Task: estimate the HISS result for hcp cobalt in P6_3/mmc (-2.4% uniaxial strain along [1-100], other dimensions held).
Answer: net spin moment 1.92 μB/atom
When unstrained Co (P63/mmc) is measured, the saturation moment per atom is 1.715 μB (extrapolated to 0 K).

Q: What does MGGAC give for SnCu2GeS6 in R3?
A: The computed band gap is 0.00 eV.

Q: What does rev-vdW-DF2 give for BaIn2O4 in R-3m (+3.6% shear strain between [1-100] and [11-20])?
A: The average electron effective mass is 0.37 m₀.

Q: What does GAM give for TiV3C3 in R3m (-1.5% biaxial strain in the (0001) plane)?
A: The volume is 9.9 A^3/atom.